Calculated properties

## ZrTi<sub>2</sub>Al (Cmcm, #63)
r2SCAN results
Zr 4d PDOS at E<sub>F</sub> (states/eV/Zr atom): 0.43
Ti 3d PDOS at E<sub>F</sub> (states/eV/Ti atom): 0.53
Al 3p PDOS at E<sub>F</sub> (states/eV/Al atom): 0.097

## K3FeS3 (P21/c)
r2SCAN+rVV10 results
hole effective mass at 5° from the normal to the bc plane: 13 mₑ
b-axis hole effective mass: 19 mₑ
effective hole mass along a direction tilted 5° from the c axis: 47 mₑ

## Ca<sub>2</sub>AmSbO<sub>6</sub> (Pc, #7)
r2SCAN results
Am 6d electron count per atom (filled states): 1.2
barycentre of the filled part of the Am 6d band referenced to the valence band edge E<sub>v</sub>: -3.94 eV
Am 5f electron count per atom (filled states): 6.2
barycentre of the filled part of the Am 5f band referenced to the valence band edge E<sub>v</sub>: -0.56 eV
Sb 5s electron count per atom (filled states): 0.7
barycentre of the filled part of the Sb 5s band referenced to the valence band edge E<sub>v</sub>: -8.77 eV

## C<sub>8</sub>H<sub>20</sub>N<sub>2</sub>O<sub>9</sub> (C2/c, #15)
r2SCAN results
bandgap (r2SCAN, SOC not included): 3.84 eV

## Cs<sub>2</sub>PuCl<sub>5</sub> (Pnma, #62)
r2SCAN+U results
computed VBM–CBM gap: 2.02 eV

## Ba<sub>3</sub>Au<sub>2</sub>P<sub>4</sub> (C2/m, #12)
r2SCAN+rVV10 results
reflectivity at 450 nm: 35 %
reflectivity at 550 nm: 38 %
reflectivity at 633 nm: 37 %
reflectivity at 650 nm: 37 %

## La<sub>2</sub>Pd<sub>6</sub>AuB (C2/m, #12)
r2SCAN results
DOS at the Fermi level: 0.27 per eV per atom

## Sr<sub>3</sub>PtP<sub>2</sub> (Pnma, #62)
r2SCAN+rVV10 results
b-axis hole effective mass: 0.20 mₑ
m*<sub>h</sub>,a: 2.7 mₑ
m<sub>h</sub>* along c: 6.6 mₑ